{"compound": "aqueous-phase scission of the Si-C linkage by HF in the Si(OSiH3)2(OH)-CH3 cluster representing a low-κ SiCOH dielectric", "system": "microsolvated by 3 extra waters, 1 mol/L etchant, associative route", "method": "PBE0-D3(BJ)/SMD//B3LYP-D4", "remark": "this method missed its lab check; the change with temperature is unreliable", "log10 of the per-bond transition state theory rate in s⁻¹ at 80 °C in 1 M etchant": -13.9}
{"compound": "joint attack of aqueous HF and H3O⁺ on cluster-modeled low-k organosilicate (Si(CH3)2F-OSiH3) with Si-O bond rupture", "system": "with 3 extra waters treated explicitly, 1 mol L⁻¹ preassembled etchant, direct pathway involving no adduct", "method": "LC-ωPBE-D3(BJ)/SMD//B3LYP-D4", "remark": "this method missed its lab check; the change with temperature is unreliable; a lower path may exist", "common logarithm of the transition-state theory (TST) rate per bond per second with 1 molar pre-associated etchant at 80 °C": -2.5}
{"compound": "the aqueous cleavage of the Si-N bond of SiF3-NHSiH3 (a cluster model of silicon nitride) by HF with HCl", "system": "3 further explicit waters, etchant at 1 mol/L, its parts already together, associative path", "method": "PBE0-D3(BJ)/SMD//B3LYP-D4", "remark": "this method missed its lab check; the change with temperature is unreliable; ωB97M-V's Si-N barriers are far below those from measured etch rates", "common logarithm of the transition-state theory (TST) rate per bond per second with 1 molar pre-associated etchant at 80 °C": 4.1}
{"compound": "the aqueous cleavage of the Ti-N bond of Ti(OH)3-NH2 (a cluster model of the oxidised surface of a nitride of Ti) by H2O2 (keeping its O-O bond)", "system": "3 further explicit waters, etchant at 1 mol/L, a path on which the metal first binds the new group", "method": "PBE0-D3(BJ)/SMD//B3LYP-D4", "remark": "this method missed its lab check; the change with temperature is unreliable; the metal has fewer neighbors than in many solids, so may react far more easily than its film; the metal may hold too few waters; ωB97M-V's barriers on metals are below measured ones", "log10 of the per-bond transition state theory rate in s⁻¹ at 80 °C in 1 M etchant": 5.8}
{"compound": "Sn–O bond cleavage in Sn(OH)3-OSn(OH)3 (a cluster model of SnO2) by F⁻ in aqueous solution", "system": "no further explicit waters, etchant at 1 mol/L, a path on which the metal first binds the new group", "method": "LC-ωPBE-D3(BJ)/SMD//B3LYP-D4", "remark": "this method missed its lab check; the change with temperature is unreliable; the metal has fewer neighbors than in many solids, so may react far more easily than its film; the metal may hold too few waters; with so few waters the separated reactants lie too high, so the etchant seems too reactive; ωB97M-V's barriers on metals are below measured ones; forms with a further bridge, which can be much lower, were left out", "log10 of the per-bond transition state theory rate in s⁻¹ at 80 °C in 1 M etchant": -3.7}
{"compound": "aqueous oxidation of the Si-H bond of Si(NH2)3-H (a cluster model of hydrogen-rich nitride or polysilazane) by H2O2", "system": "with 3 extra water molecules treated explicitly, 1 mol L⁻¹ etchant, oxidation via a multistep mechanism", "method": "DLPNO-CCSD(T)/CBS//B3LYP-D4 plus ωB97M-V/SMD solvation", "remark": "this method missed its lab check; the change with temperature is unreliable; probably overstates the barrier, as another protonated group would leave first", "log10 of the per-bond transition state theory rate in s⁻¹ at 80 °C in 1 M etchant": 2.0}
{"compound": "aqueous cleavage of the Si-B bond of Si(OH)3-BH3⁻ (a cluster model of boron-doped silicon) by OH⁻", "system": "3 extra explicit H2O, [etchant] = 1 M, dissociative mechanism", "method": "LC-ωPBE-D3(BJ)/SMD//B3LYP-D4", "remark": "this method missed its lab check; the change with temperature is unreliable; continuum solvation is poor at so high a charge", "log10 of the per-bond transition state theory rate in s⁻¹ at 80 °C in 1 M etchant": -9.3}
{"compound": "the aqueous cleavage of the Hf-N bond of Hf(OH)3-NHHf(OH)3 (a cluster model of the oxidised surface of a nitride of Hf) by OH⁻", "system": "3 further explicit waters, etchant at 1 mol/L, hydrolysis", "method": "PBE0-D3(BJ)/SMD//B3LYP-D4", "remark": "this method missed its lab check; the change with temperature is unreliable; the metal has fewer neighbors than in many solids, so may react far more easily than its film; the metal may hold too few waters; ωB97M-V's barriers on metals are below measured ones; forms with a further bridge, which can be much lower, were left out", "log10 of the per-bond transition state theory rate in s⁻¹ at 80 °C in 1 M etchant": 6.8}